Simulation summary

* Hf₄ZrN₅ [I4/mmm, No. 139]: DFT-r2SCAN density of states within about 0.2 eV of the Fermi energy 0.297 states/eV per atom
* double perovskite Cs₂AgInBr₆: PBE+D3 B0 26 GPa
* HfCo₂PdSi₄ [Pm, No. 6], -1.5% biaxial strain in the (010) plane: DFT-PBE first-shell Si bond distance (max.) 3.057 Å, ε⊥ (normal to the (010) plane) 2.189 %
* MoS₂, 2D sheet: revPBE calculated min. direct gap 1.634 eV